Computed values

* Li2CdZrF8 (I-4): r2SCAN r.m.s. amplitude of thermal vibration of Li along the c-axis at T = 298 K 0.136 angstrom, √⟨u_⊥c²⟩ of Li at 298 K 0.108 angstrom, r.m.s. amplitude of thermal vibration of Cd along the c-axis at T = 298 K 0.080 angstrom, √⟨u_⊥c²⟩ of Cd at 298 K 0.092 angstrom, r.m.s. amplitude of thermal vibration of Zr along the c-axis at T = 298 K 0.073 angstrom, √⟨u_⊥c²⟩ of Zr at 298 K 0.080 angstrom
* marcasite-type OsSb2: r2SCAN rms vibrational amplitude of Os in the a direction at 298 K 0.054 angstrom, r.m.s. amplitude of vibration of osmium parallel to the b axis at 298 K 0.053 angstrom, r.m.s. amplitude of thermal vibration of Os along the c-axis at T = 298 K 0.055 angstrom, rms vibrational amplitude of Sb in the a direction at 298 K 0.059 angstrom, r.m.s. amplitude of vibration of antimony parallel to the b axis at 298 K 0.061 angstrom, r.m.s. amplitude of thermal vibration of Sb along the c-axis at T = 298 K 0.063 angstrom
* monoclinic Ba2 O8 Sn3 (C2/m): r2SCAN rms vibrational amplitude of O in the a direction at 298 K 0.091 angstrom, r.m.s. amplitude of vibration of oxygen parallel to the b axis at 298 K 0.088 angstrom, r.m.s. amplitude of thermal vibration of O along the c-axis at T = 298 K 0.087 angstrom
* orthorhombic Cs1 F2 O2 P1 (Pnma): r2SCAN rms vibrational amplitude of Cs in the a direction at 298 K 0.174 angstrom, r.m.s. amplitude of vibration of cesium parallel to the b axis at 298 K 0.166 angstrom, r.m.s. amplitude of thermal vibration of Cs along the c-axis at T = 298 K 0.177 angstrom, rms vibrational amplitude of P in the a direction at 298 K 0.171 angstrom, r.m.s. amplitude of vibration of phosphorus parallel to the b axis at 298 K 0.166 angstrom, r.m.s. amplitude of thermal vibration of P along the c-axis at T = 298 K 0.169 angstrom
* orthorhombic Ag2 Fe1 Ge1 Se4 (Pmn21): r2SCAN rms vibrational amplitude of Ag in the a direction at 298 K 0.203 angstrom, r.m.s. amplitude of vibration of silver parallel to the b axis at 298 K 0.173 angstrom, r.m.s. amplitude of thermal vibration of Ag along the c-axis at T = 298 K 0.163 angstrom, rms vibrational amplitude of Fe in the a direction at 298 K 0.120 angstrom, r.m.s. amplitude of vibration of iron parallel to the b axis at 298 K 0.136 angstrom, r.m.s. amplitude of thermal vibration of Fe along the c-axis at T = 298 K 0.127 angstrom
* monoclinic C6 Cs2 K1 N6 Rh1 (P21/c): r2SCAN rms vibrational amplitude of Rh in the a direction at 298 K 0.156 angstrom, r.m.s. amplitude of vibration of rhodium parallel to the b axis at 298 K 0.140 angstrom, r.m.s. amplitude of thermal vibration of Rh along the c-axis at T = 298 K 0.155 angstrom, rms vibrational amplitude of C in the a direction at 298 K 0.182 angstrom, r.m.s. amplitude of vibration of carbon parallel to the b axis at 298 K 0.168 angstrom, r.m.s. amplitude of thermal vibration of C along the c-axis at T = 298 K 0.185 angstrom
* rhombohedral Cd1 Mg1 S1 Se1 (R3m): r2SCAN+rVV10 r.m.s. amplitude of thermal vibration of S along the c-axis at T = 298 K 0.123 angstrom, √⟨u_⊥c²⟩ of S at 298 K 0.113 angstrom
* rhombohedral Al1 B6 O18 Sc1 Sr6 (R-3): r2SCAN r.m.s. amplitude of thermal vibration of B along the c-axis at T = 298 K 0.070 angstrom, √⟨u_⊥c²⟩ of B at 298 K 0.074 angstrom, r.m.s. amplitude of thermal vibration of O along the c-axis at T = 298 K 0.079 angstrom, √⟨u_⊥c²⟩ of O at 298 K 0.087 angstrom
* scheelite-type YVO4 (I41/a): r2SCAN r.m.s. amplitude of thermal vibration of Y along the c-axis at T = 298 K 0.064 angstrom, √⟨u_⊥c²⟩ of Y at 298 K 0.068 angstrom, r.m.s. amplitude of thermal vibration of V along the c-axis at T = 298 K 0.070 angstrom, √⟨u_⊥c²⟩ of V at 298 K 0.059 angstrom, r.m.s. amplitude of thermal vibration of O along the c-axis at T = 298 K 0.083 angstrom, √⟨u_⊥c²⟩ of O at 298 K 0.083 angstrom
* orthorhombic B3 Co1 La1 O7 (Cmme): r2SCAN+U rms vibrational amplitude of B in the a direction at 298 K 0.061 angstrom, r.m.s. amplitude of vibration of boron parallel to the b axis at 298 K 0.058 angstrom, r.m.s. amplitude of thermal vibration of B along the c-axis at T = 298 K 0.059 angstrom, rms vibrational amplitude of O in the a direction at 298 K 0.070 angstrom, r.m.s. amplitude of vibration of oxygen parallel to the b axis at 298 K 0.062 angstrom, r.m.s. amplitude of thermal vibration of O along the c-axis at T = 298 K 0.061 angstrom
* tetragonal Ba1 F1 Se2 Y1 (P4/mmm): r2SCAN+rVV10 r.m.s. amplitude of thermal vibration of F along the c-axis at T = 298 K 0.075 angstrom, √⟨u_⊥c²⟩ of F at 298 K 0.220 angstrom
* orthorhombic S3 Ta1 Tl1 (Pnma): r2SCAN rms vibrational amplitude of S in the a direction at 298 K 0.117 angstrom, r.m.s. amplitude of vibration of sulfur parallel to the b axis at 298 K 0.097 angstrom, r.m.s. amplitude of thermal vibration of S along the c-axis at T = 298 K 0.123 angstrom